DFT results

WN [P63mc] by PET-OMat-S (machine-learned potential) → energy relative to the WC type structure 36.91 meV/atom
hexagonal MoP [P6₃/mmc, #194], initial structure: NiAs type by TPSS (remark: doubtful: it includes the strain energy of another functional's geometry) → energy relative to the WC type structure 51.75 meV/atom